r2SCAN+rVV10 gives O3 adsorbed on β-Si3N4(0001) with 6.0 Cl and 6.0 NH per nm² (coverage 0.67 per nm², intact) (remark: not checked against measurements; at best metastable, as a reacted form is lower in r2SCAN+rVV10) an adsorption energy (negative if bound) of -0.22 eV.

r2SCAN meta-GGA predicts that Sn on Zn's site in ZnTe (F-43m) (net spin 0 μB at charge +2 and 1 μB at charge +1) (remark: this method missed its lab check) has a transition level above valence band (+2/+1) of 0.40 eV and a transition level below conduction band (+2/+1) of 1.40 eV.

r2SCAN+rVV10 gives the etch step F(g) → F (on the site's own C), with the surface's C-C parted (the first reaction of F• near the C-C back bond of (*C)2(*CF)CF) on diamond(100)(2×1) with each dimer atom capped by one F (in-plane supercell area: 1.01 nm2) a length of the new C-F bond in the product of 1.35 Å.

r2SCAN+rVV10 gives a free-standing (001) film of 6 cation layers cut from polar orthorhombic (Pca21) Hf0.5Zr0.5O2 (polar axis c, Hf and Zr in alternate planes, with 3 H2O taken up on each face per 26 Å² cell, faces named by its polarization as cut) (remark: not checked against measurements; the film left that phase as it relaxed, and what it became depends on the search; some molecules are loosely bound and turn easily; sensitive to the arrangement of H; the k-mesh can miss a band edge) an ionisation energy (polarization's negative face) of 5.07 eV, an electron affinity (polarization's positive face) of 1.58 eV, an electron affinity (polarization's negative face) of 0.72 eV and a calculated band gap (counting any surface states) of 4.4 eV.

r2SCAN with a full core hole gives an O atom (neighbours Ga at 2.01 Å (which has 4 O), Zn at 2.05 Å (4 O), Zn at 2.06 Å (4 O), In at 2.23 Å (6 O); 2.28 Å from the defect) at an O vacancy (charge +2; the missing O was bonded to 2 Ga and 2 Zn; nearest metals Ga at 1.7 Å, Zn at 2.1 Å, Ga at 2.5 Å, Zn at 2.7 Å and Ga at 3.1 Å) in InGaZnO4 in a low-density amorphous state at 4.75 g/cm³ (remark: such values missed their lab check; a learned potential made the glass; includes a lasting rearrangement of the glass) a shift of the onset of the O K-edge absorption (relative to the same atom without the defect) of 0.48 eV and a shift of the centroid of the O K-edge absorption (relative to the same atom without the defect) of -0.43 eV.

PW6B95-D3(BJ)//ωB97X-D3(BJ) predicts that the reactant complex of the gas-phase ligand exchange NiCl2 + Zn(C2H5)2 → Ni(C2H5)Cl + Zn(C2H5)Cl (triplet) (remark: not checked against measurements) has an enthalpy at 298 K relative to the separated reactants of -40.2 kJ/mol.

r2SCAN with HSE06 band edges predicts that As at an interstitial site in Zn4SeS3 (P-43m) (atomically ordered alloy) (remark: a lower state may be missing) has a zero phonon line (electron capture at charge +1) of 1.74 eV and a relaxation energy (electron capture at charge +1) of 1.74 eV.

DFT (PBEsol) gives the band of the scissor of CH2 bonded to C and Zn (one mode per cell) at the reacting site after the step O-SiMe3* + ZnEt2 → O-ZnEt* + SiMe3Et (earlier: SiMe3(NMe2) binds at O-H and loses NMe2 as HNMe2) on α-cristobalite SiO2(101) with 4.9 single silanols per nm² (1.6 nm² cell) (remark: not checked against measurements; the product may have lower forms; rough, from few k-points) an infrared intensity (per cell, summed over both in-plane directions) of 1.1 km/mol.